Cu₂SiP₂ (space group I-42d, No. 122) by DFT (r2SCAN) => compression modulus 112 GPa
La₆ScZn₂ (space group C2/m, No. 12) by DFT (r2SCAN) => compression modulus 34 GPa
Ta₂NbSi₂ (space group P4/mbm, No. 127) by DFT (r2SCAN) => compression modulus 217 GPa
ScTiNi (space group Pnma, No. 62) by DFT (r2SCAN) => compression modulus 113 GPa